Simulation summary

r2SCAN+D4 run on molybdenum dioxide in P63/mmc, hexagonal finished: formation energy per atom = -2.1 eV atom⁻¹; vs experimental value: MoO2 (monoclinic, P21/c): formation enthalpy -2.03 eV/atom
HSE06 run on NaBi4Mg2O4F9 in Cmc21 finished: formation energy per atom = -2.5 eV atom⁻¹
r2SCAN run on Ba4MgSb3O12 in Im-3m finished: formation energy per atom = -2.4 eV atom⁻¹
r2SCAN run on Zr3CrSc3MgN8 in P2/m, monoclinic finished: formation energy per atom = -1.8 eV atom⁻¹
r2SCAN+rVV10 run on La2Ba3Ge2Se4 in R-3m, rhombohedral finished: formation energy per atom = -1.9 eV atom⁻¹
r2SCAN run on K12TaO6 in R-3 finished: formation energy per atom = -1.4 eV atom⁻¹
r2SCAN+rVV10 run on SrSn2Sb2 in P-3m1 finished: formation energy per atom = -0.4 eV atom⁻¹
r2SCAN run on Sn4GaDy3 in P-6, hexagonal finished: formation energy per atom = -0.7 eV atom⁻¹
r2SCAN run on Ca2C12As in P-3m1, trigonal finished: formation energy per atom = -0.3 eV atom⁻¹
r2SCAN run on CrLiKO4 in Cc, monoclinic finished: formation energy per atom = -2.1 eV atom⁻¹
r2SCAN+rVV10 run on Ga3GeSbAs2 in Imm2, orthorhombic finished: formation energy per atom = -0.3 eV atom⁻¹
r2SCAN run on AgMg4V3O12 in I-42d finished: formation energy per atom = -2.6 eV atom⁻¹
r2SCAN+rVV10 run on bismuth oxide in Fd-3m, cubic finished: formation energy per atom = -1.3 eV atom⁻¹; vs experimental value: Bi2O3 (P21/c): formation enthalpy -573.9 kJ/mol
r2SCAN run on Mo2W2Ta5B2 in Cmmm, orthorhombic finished: formation energy per atom = -0.4 eV atom⁻¹
r2SCAN+U run on Os2FeSrBa4O12 in R-3m, rhombohedral finished: formation energy per atom = -2.4 eV atom⁻¹
HSE06+D3 run on Bi2BaLi2Na2 in R-3m, rhombohedral finished: formation energy per atom = -0.8 eV atom⁻¹
r2SCAN run on Ti2DyLaO5S2 in I4mm, tetragonal finished: formation energy per atom = -3.2 eV atom⁻¹
r2SCAN run on AlZnSbTe in R3m, rhombohedral finished: formation energy per atom = -0.4 eV atom⁻¹
r2SCAN+rVV10 run on Sn2HfCa3N6 in P-3m1, trigonal finished: formation energy per atom = -1.1 eV atom⁻¹
r2SCAN+rVV10 run on SnInTe2 in R-3m, rhombohedral finished: formation energy per atom = -0.3 eV atom⁻¹
r2SCAN run on Mg8AgLu2LiS12 in C2, monoclinic finished: formation energy per atom = -1.7 eV atom⁻¹
r2SCAN run on VOs2Si in Fm-3m, cubic finished: formation energy per atom = -0.4 eV atom⁻¹
r2SCAN run on Nd2SiO5 in P21/c finished: formation energy per atom = -3.6 eV atom⁻¹
r2SCAN run on V2Nb2Ta4LaSr7O24 in C2, monoclinic finished: formation energy per atom = -3.2 eV atom⁻¹
r2SCAN+rVV10 run on Au3AsS3 in P-43m, cubic finished: formation energy per atom = 0.0 eV atom⁻¹
r2SCAN run on MnAgSe2 in I-42d, tetragonal finished: formation energy per atom = -0.5 eV atom⁻¹
HSE06 run on TaZr2Sr2NaN6 in C2/m, monoclinic finished: formation energy per atom = -1.3 eV atom⁻¹
r2SCAN+rVV10 run on Ga11CsSb12 in C2, monoclinic finished: formation energy per atom = -0.2 eV atom⁻¹
rev-vdW-DF2 run on Ge2As2Te5 in P-3m1 finished: formation energy per atom = 0.0 eV atom⁻¹
r2SCAN+rVV10 run on Bi8Cu3LiTe2 in P3m1, trigonal finished: formation energy per atom = -0.1 eV atom⁻¹
r2SCAN run on ZnMgLi5As3 in Cm, monoclinic finished: formation energy per atom = -0.8 eV atom⁻¹
r2SCAN run on HgTi5B8 in R-3m, rhombohedral finished: formation energy per atom = -1.0 eV atom⁻¹